stannite-type copper zinc germanium sulfide, Ir-on-Zn substitution, 1 of 4 replaced by DFT-LDA (remark: doubtful: it includes the strain energy of another functional's geometry) => ΔE$_{sub}$ 2.5 eV
Sn$_{2}$Se$_{3}$ [R-3c] by TM => calculated E$_{g}$ 0.0 eV
FrGaP [Immm] by hybrid DFT (HSE06) (remark: doubtful: it includes the strain energy of another functional's geometry) => E$_{form}$ -0.4 eV per atom
La$_{2}$AgSn$_{2}$, (100) thin film, around 8 Å in thickness, indices relative to the ordered structure's axes by DFT-LDA => density of states within about 0.2 eV of the Fermi energy 0.777 states/eV per atom
Mg$_{3}$Y$_{3}$Ag$_{2}$Zn [P31m] by AM05 => density of states within about 0.4 eV of the Fermi energy 0.787 states/eV per atom
RbLiZnO2 [C2/m], (100) surface, 14.3 Å film by BEEF-vdW (remark: doubtful: it includes the strain energy of another functional's geometry) => surface formation energy 0.6 J/m²
Ba2ScPd4Sn3 [P-4m2], neutral Pd vacancy (site 3 of 3), 30-atom cell by HSE03 => density of states within about 0.4 eV of the Fermi energy 0.542 states/eV per atom
MgRh$_{2}$In [Fm-3m], (110) surface, t$_{film}$ = 8.9 Å by DFT (r2SCAN) => mean nearest-neighbour distance 2.681 Å, film thickness t from the outermost nuclear positions 6.934 Å, shortest nearest-neighbor distance 2.628 Å
perovskite SrHfS3 [Pnma], (100) surface, 10.6 Å film by hybrid DFT (HSE06) => conduction band minimum below the vacuum level 4.1 eV
Hg$_{3}$Zn$_{5}$FeSe$_{9}$ [Cm], small pair separation by hybrid DFT (HSE06) (remark: doubtful) => calculated largest E$_{g}$ near the Fermi energy 0.809 eV
Be$_{2}$Ge$_{2}$PAs$_{3}$ [C2] by DFT-LDA (remark: doubtful) => mean high-frequency relative permittivity 12.28, mean long-wavelength refractive index 3.504
Cu$_{8}$Sb, (110) thin film, thickness of about 11 Å, with substitution of the outermost Cu by Au by DFT-LDA (remark: doubtful) => density of states within about 0.2 eV of the Fermi energy 0.321 states/eV per atom